Calculated properties

Compound; Space group; System; Method; Remark; Result
perovskite lanthanum lutetium oxide(100) slab; -; thickness t = 5.9 Å; DFT (LDA); -; surface energy 1.30 J/m2
ordered TaAs0.5P0.5(010) slab; Imm2, orthorhombic; thickness t = 5.1 Å; DFT-PBE; -; surface energy 2.58 J/m2
MgTiSnO5; Cmc21; -; DFT-r2SCAN; doubtful; hole mass (harmonic mean over directions) 1.764 m_e
tungsten phosphide(11-20) slab; P-6m2, hexagonal; thickness t = 9.6 Å; DFT-PBEsol; -; surface energy 2.65 J/m2
Ba2SnPbO6; I4/m; (100) surface, 11.8 Å film; PBE0@PBE; doubtful: differences from other cells or methods may come from unequal k-meshes, smearings or other settings; theoretical smallest direct gap 2.213 eV
Nb1 S4 Se4 Ti1 W2; P-6m2, hexagonal; Sb substitutional on Se (Sb_Se) (site 1 of 2), 25% Sb substitution; DFT-PBEsol; -; density of states within about 0.4 eV of the Fermi level 0.525 states/eV per atom
TlSe-type thallium indium diselenide; -; -; RPBE; -; hole mass (harmonic mean over directions) 0.569 m_e
Fe1 Mn1 Ti1 V1; P4mm, tetragonal; -; PET-OMat-S (machine-learned potential); -; "shear modulus (Hill average) 95.26 GPa; Young's modulus (Hill average) 246.4 GPa; elastic constant C11 392.5 GPa; elastic constant C12 107.2 GPa; elastic constant C13 101.5 GPa; elastic constant C33 384.8 GPa"